Computed values

Within r²SCAN, tetragonal CaRhAl4Si2 in No. 123 is found to have a Si–Si nearest-neighbor distance of 2.36 Å, a nearest-neighbour bond length d(Rh–Al) of 2.50 Å and a nearest-neighbour bond length d(Ca–Si) of 3.14 Å.
Within r²SCAN, cubic Li3Bi in Fm-3m is found to have a nearest-neighbour bond length d(Li–Bi) of 2.90 Å and a Li–Li nearest-neighbor distance of 2.90 Å.
Within r²SCAN, monoclinic Cu8Au2Si in No. 12 is found to have a nearest-neighbour bond length d(Cu–Si) of 2.47 Å, a Cu–Cu nearest-neighbor distance of 2.48 Å and a nearest-neighbour bond length d(Cu–Au) of 2.60 Å.
Within r²SCAN+U, rhombohedral KBe2VF8 in No. 148 is found to have a nearest-neighbour bond length d(Be–F) of 1.48 Å, a nearest-neighbour bond length d(V–F) of 1.94 Å and a nearest-neighbour bond length d(K–F) of 2.83 Å.
CaYPt4In2 in P-6m2 was studied in r²SCAN, where its nearest-neighbour bond length d(Pt–In) equals 2.73 Å, its nearest-neighbour bond length d(Y–Pt) equals 2.99 Å and its nearest-neighbour bond length d(Ca–Pt) equals 3.02 Å.
Mg6PtAg5 in Cmmm was studied in r²SCAN, where its nearest-neighbour bond length d(Mg–Pt) equals 2.75 Å and its nearest-neighbour bond length d(Mg–Ag) equals 2.79 Å.
LiBa4Tl3 in R-3m was studied in r²SCAN, where its nearest-neighbour bond length d(Ba–Tl) equals 3.64 Å and its nearest-neighbour bond length d(Li–Ba) equals 3.75 Å.
triclinic C15H13Br2CoN5S in No. 2 was studied in r²SCAN+rVV10, where its nearest-neighbour bond length d(Co–Br) equals 2.36 Å.
cubic Ca2AuSb in No. 225 was studied in r²SCAN+rVV10, where its nearest-neighbour bond length d(Ca–Au) equals 3.22 Å and its nearest-neighbour bond length d(Ca–Sb) equals 3.22 Å.
Within r²SCAN, orthorhombic AuInSn in No. 62 is found to have a nearest-neighbour bond length d(Au–Sn) of 2.85 Å and a nearest-neighbour bond length d(Au–In) of 2.87 Å.
Rb3HSe2O8 in C2/m was studied in r²SCAN, where its nearest-neighbour bond length d(H–O) equals 1.22 Å, its nearest-neighbour bond length d(Se–O) equals 1.63 Å and its nearest-neighbour bond length d(Rb–O) equals 2.89 Å.
monoclinic BaSrYWO6 in No. 3 was studied in r²SCAN+U, where its nearest-neighbour bond length d(W–O) equals 1.92 Å, its nearest-neighbour bond length d(Y–O) equals 2.20 Å, its nearest-neighbour bond length d(Sr–O) equals 2.57 Å and its nearest-neighbour bond length d(Ba–O) equals 2.70 Å.